Computed values

| formula | symmetry | functional | result |
|---|---|---|---|
| Na3Li3CdBr8 | C2/m | PBEsol | mean distance from Na to its 6 nearest neighbours 2.879 Å; mean distance from Li to its 6 nearest neighbours 2.821 Å |
| monoclinic NaAg2In3S6 | C2/m | PBEsol | mean distance from Na to its 6 nearest neighbours 2.803 Å; mean distance from Ag to its 6 nearest neighbours 2.740 Å |
| monoclinic NaLi3C2O6 | C2/m | PBE | mean distance from Na to its 6 nearest neighbours 2.357 Å; mean distance from Li to its 6 nearest neighbours 2.282 Å |